* I atom loss on electron ionization of gaseous PbI3 leaving a rearranged PbI2⁺ cation and 2 free electrons: r2SCAN-D4//ωB97X-D3(BJ) (remark: not checked against measurements) thermochemical threshold at 0 K 9.30 eV
* bare Cu(111), Hf(NO3)4 adsorbed on a full inhibitor layer of acetylacetone (enol) (bound by Hacac → C5H7O2* + ½ H2; 2.7 per nm²), 1.48 nm² cell: optB88-vdW//r2SCAN+rVV10 (remark: not checked against measurements; the inhibitors move aside, over an unknown barrier) adsorption energy for molecular (undissociated) adsorption, negative if favourable -1.61 eV
* quartz (silicon(IV) oxide) [P3221, #154], germanium–hydrogen defect pair (Ge_Si–H_i), charge -1, atom: Ge with 3 O at 1.86 to 1.89 Å, part of the defect: PBEsol ΔSCF on r2SCAN geometries (remark: such values missed their lab check) ΔE_B(Ge 2p) relative to Ge_Si (q = 0) -3.23 eV
* germanium dangling bond back-bonded to three germanium atoms near the interface of GeO2 with Ge(001), 1.5 Å into the Ge from interface 2, total charge 0, reaction: Ge• + H2O → Ge-OH + H: RPBE (remark: one path at one site in one model; the released atom ends up bonded, not free; an end point may not be fully relaxed; the path dips below its end; not checked against measurements) final-state energy on the reaction path, measured from the unreacted neutral dangling bond and isolated H2O 1.73 eV
* 6-atom silver nucleus on the surface of monolayer WSe2, unreacted with the surface: rev-vdW-DF2 (remark: the same calculation in r2SCAN+rVV10 missed its lab check; the flat form isn't level) energy of the heaped or upright form less the flat-lying form -0.12 eV
* bare Mo(110) slab, reaction AlMe2(OiPr) → C5H12AlO* + H* (by C-H scission; AlMe2(OiPr) = isopropoxodimethylaluminium), 1.12 nm² cell, gas at 10 Pa: transition-state theory on optB88-vdW//r2SCAN+rVV10 (remark: r2SCAN+rVV10 missed its lab check on sticking probabilities; a lower path may exist; other bonds change too; with estimated vibrations) log10 of the site-normalised net rate (s⁻¹) at 150 °C, parallel reactions not considered 4.4, log10 of the site-normalised net rate (s⁻¹) at 250 °C, parallel reactions not considered 4.3, log10 of the site-normalised net rate (s⁻¹) at 350 °C, parallel reactions not considered 4.3, log10 of the site-normalised net rate (s⁻¹) at 450 °C, parallel reactions not considered 4.3
* [Cu(C6H4O2)(H2O)2]⁰(aq), distorted tetrahedral, doublet, ligand bound by 2 phenolic O; ligand, in any protonation state: catecholate: B3LYP-D4/C-PCM with no outer waters (remark: a ligand is largely a radical, so the oxidation state is only formal) O–H bond length for the most positively charged H 0.971 Å, zero-point vibrational energy 349.4 kJ mol⁻¹, number of atoms directly bonded to the copper atom 4
* GeAsSe [Pnna], P on Se's site: HSE06 (remark: not checked against measurements) photoluminescence linewidth at 300 K for recombination of a conduction-band electron with the defect in charge state 0 0.25 eV
* gas-phase ion-pair formation e⁻ + GaH2(OiPr) → GaH(OiPr)⁺ + H⁻ + e⁻: PBE0-D3(BJ)//ωB97X-D3(BJ) (remark: not checked against measurements) thermochemical threshold at 0 K 9.44 eV
* Ni on the Al site at the Σ3 (112)[1-10] symmetric tilt grain boundary of CsCl-type RuAl, 1.15 solute atoms per nm²: LAK + Landauer transport (remark: the same calculation in r2SCAN missed its lab check on pure metals' clean boundaries; a lower, rearranged form isn't counted; may not be converged) added area-specific resistance vs. the undoped boundary 0.132 fΩ m², resistance-area product 0.829 fΩ m², average reflection probability R 53.1 %, area-normalised Landauer conductance, G/A 0.6400 ×10¹⁵ S/m²
* amorphous HfO2 with 6.7 OH/nm², reaction O-H* + HfCp(NMe2)3 → O-Hf(C5H5)(NMe2)2* + HNMe2 (HfCp(NMe2)3 = (cyclopentadienyl)tris(dimethylamido)hafnium) at a full inhibitor layer of benzenethiol (bound by PhSH + OH* → C6H5S* + H2O; 4.2 per nm²), less one molecule per cell,, 1.19 nm² cell, gas at 10 Pa: transition-state theory on HSE06-D3(BJ)//r2SCAN+rVV10 (remark: not checked against measurements; a surface atom is drawn up, over an unknown barrier; from a constrained structure, not a true saddle; one patch of a glass that a learned potential made; the true top may be higher; with estimated vibrations) log10 of the site-normalised net rate (s⁻¹) at 150 °C, parallel reactions not considered -7.7, log10 of the site-normalised net rate (s⁻¹) at 250 °C, parallel reactions not considered -7.6, log10 of the site-normalised net rate (s⁻¹) at 350 °C, parallel reactions not considered -7.5
* Me-amd adsorbed on Sc/Si-terminated ScSi(010) (axes c < a < b), Me-amd: N,N'-dimethylacetamidinate: r2SCAN+rVV10//rev-vdW-DF2 (remark: the same calculation in rev-vdW-DF2 missed its lab check; the program warned about an electronic state) reaction energy to form it from the gases CH4, NH3 and H2 2.48 eV
* non-crystalline In–Ga–Zn oxide with [In]:[Ga]:[Zn] = 3:1:1, O atom (bonded to 2 In and 1 Zn; 2.84 Å from the defect) at interstitial H (charge +1; as a hydroxyl; nearest metals Ga at 2.4 Å, Zn at 2.7 Å, Zn at 2.8 Å, Zn at 2.9 Å and Ga at 3.0 Å): LAK on r2SCAN geometries (remark: such values missed their lab check; a learned potential made the glass) ¹⁷O quadrupole coupling C_Q (eQV_zz/h) 5.09 MHz
* Ti(CH3C(CH3)O) adsorbed on Al-terminated γ-TiAl(110): RPBE//rev-vdW-DF2 (remark: the same calculation in rev-vdW-DF2 missed its lab check; may include the slab's own magnetism) energy of formation from Ti(s), CH4(g), H2O(g) and H2(g) 2.30 eV
* Al3Lu [Pm-3m], Al vacancy: RPBE (remark: the same calculation in r2SCAN missed its lab check on diffusion in compounds) effective energy of formation of the defect at 300 °C, stoichiometric crystal 1.12 eV
* freestanding (001)-oriented ZrO2 thin film 6 cation layers thick, cut from the ferroelectric orthorhombic Pca2_1 phase, polar axis c, with 1 × (3 O replaced by 2 N) on each face per 27 Å² cell, faces named by its polarization as cut: HSE06 on r2SCAN+rVV10 geometries (remark: not checked against measurements) energy of the parent bulk crystal relative to the bulk monoclinic (P21/c) phase 62.7 meV per cation
* the reaction (MeCp)* → cyclo[C(CH2)CHCHCHCH]* + H* on Rh(111): optB88-vdW//rev-vdW-DF2 (remark: not checked against measurements) reaction energy at infinite separation of the adsorbed species -0.34 eV
* IrCl(CO)3 on Al/Ir-terminated IrAl(110): RPBE//rev-vdW-DF2 (remark: the same calculation in rev-vdW-DF2 missed its lab check; some starts fell apart, so it may be short-lived) adsorption energy, with more negative values meaning stronger binding -1.36 eV, formation energy (reference states: Ir(s), CH4(g), H2O(g), HCl(g), H2(g)) 4.76 eV
* isolated GaN(10-10) slab of 6 cation planes built from the P6_3mc wurtzite phase, 2×1 cell, with 5 H2O taken up on each face per 33 Å² cell: PBEsol on r2SCAN+rVV10 geometries (remark: not checked against measurements) energy with respect to bulk wurtzite (P63mc) and gas-phase H2O at 0 K -263.3 meV per cation
* cobalt disilicide [Fm-3m, #225], fluorite-type structure, in tension along [210], other stresses relaxed: r2SCAN (remark: past the first instability in r2SCAN) σ_true at 12.5% tensile strain 18.0 GPa, σ_true at 15% tensile strain 20.7 GPa, σ_true at 17.5% tensile strain 22.9 GPa, σ_true at 20% tensile strain 25.4 GPa, σ_true at 22.5% tensile strain 27.9 GPa, σ_true at 25% tensile strain 29.7 GPa
* electron-impact ion-pair formation from gas-phase ZrCl(NH2) giving Zr(NH2)⁺ and Cl⁻: ωB97M-V//ωB97X-D3(BJ) (remark: not checked against measurements; a ground state's spin is unsure) thermochemical threshold at 0 K 7.61 eV
* TaP [I41md], free-standing 1.14 nm thick (001) film, 8 atomic layers, unlike faces with the top one Ta-terminated, 300 K, current along the more conductive in-plane <100> axis: RPBE on rescaled r2SCAN geometries (remark: not checked against measurements; functionals differ widely on its moments) width-normalised Sharvin conductance G_Sh/W 7.11 G₀/nm, Sharvin conductance per unit cross section G_Sh/A 0.480 ×10¹⁵ S/m², ballistic conductance per unit area relative to bulk 9.52, σ/σ_bulk in the constant relaxation time approximation with τ = τ_bulk 6.26, ratio of majority-spin to total ballistic conductance 56 %
* hafnium vanadium silicide (HfVSi) [P4/nmm, #129], r2SCAN structure: r2SCAN + Boltzmann transport with a constant relaxation time (remark: this method missed its lab check on Hall coefficients for a constant mean free path; so anisotropic that a polycrystal's value can lie far from the mean) ordinary R_H at 295 K (H ∥ a, low-field limit, negative if electron-like) 3.34 ×10⁻¹⁰ m³/C, ordinary weak-field Hall coefficient at 295 K with the field along the c axis (negative for electron-like carriers) 0.239 ×10⁻¹⁰ m³/C, ordinary ⟨R_H⟩ (295 K, B → 0, orientation average) 2.31 ×10⁻¹⁰ m³/C
* α-PbO2-structured TiO2 with 1 Mg_Ti and 2 Sb_Ti substitutions in 8 formula units, lowest arrangement found, stress-free: PBEsol (remark: the same calculation in r2SCAN+rVV10 missed its lab check; these methods wrongly put other TiO2 phases below rutile; the α-PbO2-type cell's phonons weren't tested) relative energy (rutile = 0) -7.4 meV per formula unit